DFT-LDA gives a (100)-oriented surface of Ag2As2Sr [P4/nmm] (t_film = 6.6 Å) a work function of 4.4 eV.

DFT-LDA gives a sheet of Bi2Te3-type In2Te3 [R-3m] (2 layers) a work function of 5.4 eV.

DFT-LDA gives the (110) surface of VTaC2 [P4/mmm] (8.6 Å film) a work function of 4.0 eV.

PBEsol+D3(BJ) gives the (10-11) surface of Cu2Al3 [P-3m1] (8.8 Å film) a work function of 4.2 eV.

DFT (PBE) gives a (100)-oriented surface of MoTa [Cmmm] (t_film = 4.9 Å) a work function of 3.8 eV.

DFT-LDA predicts that a (110)-oriented surface of IrMn [P4/mmm] (t_film = 9.2 Å) (remark: doubtful) has a work function of 5.3 eV.

DFT (PBEsol) predicts that a (10-10) surface slab of CTa2 (approximately 8 Å thick, with Nb on the outermost Ta sites) has a work function of 3.4 eV.

vdW-DF-C09 gives a (110)-oriented surface of Mn2NiPd [P4/mmm] (t_film = 4.1 Å) a work function of 4.3 eV.

DFT (PBE) gives a (111) film of Ag3Au (about 9 Å thick) a work function of 4.6 eV.

DFT (PBEsol) predicts that a (100)-oriented surface of GePt2Si [Pmn2_1] (t_film = 3.6 Å) (remark: doubtful) has a work function of 4.9 eV.

DFT (PBE) gives the (110) surface of Sn [Fm-3m] (8.5 Å film) a work function of 4.0 eV. In experiments on Sn (I41/amd), the work function is 4.38 eV (clean surface in vacuum).

PBE+D3(BJ) gives a sheet of NbMoS4 [Pmma] (1 layer) a work function of 6.0 eV.

DFT (PBEsol) gives a (110)-oriented surface of CuPt2Zn [Fm-3m] (t_film = 8.5 Å) a work function of 5.2 eV.

DFT (PBEsol) predicts that the (0001) surface of TaNb2Ru9 [P-3m1] (13.3 Å film) has a work function of 4.8 eV.

DFT-LDA gives a (100)-oriented surface of ε-AuSn2 (t_film = 7.1 Å) a work function of 4.2 eV.

DFT-LDA gives a (100)-oriented surface of FeB-type HfSi (t_film = 3.4 Å) a work function of 3.0 eV.